DFT results

beta-Si3N4, Pt interstitial defect, in the lowest-lying minimum on its diffusion path
functional: PBEsol
remark: not checked against measurements
lowest principal value of the elastic dipole (positive if it expands the crystal) (charge 0): 2.9 eV
middle principal value of the elastic dipole (positive if it expands the crystal) (charge 0): 2.9 eV
highest principal value of the elastic dipole (positive if it expands the crystal) (charge 0): 8.7 eV

the reaction Ru(CH2CHCH2)* → Ru* + CH2CHCH2* on Ru(0001)
functional: harmonic transition-state theory on optB88-vdW//rev-vdW-DF2
remark: the same calculation in rev-vdW-DF2 missed its lab check on barriers
log10 of the forward rate constant in s⁻¹ (200 °C): 6.8
log10 of the forward rate constant in s⁻¹ (300 °C): 7.6
log10 of the forward rate constant in s⁻¹ (400 °C): 8.2
log10 of the backward rate constant in s⁻¹ (300 °C, per site at unit coverages): 8.6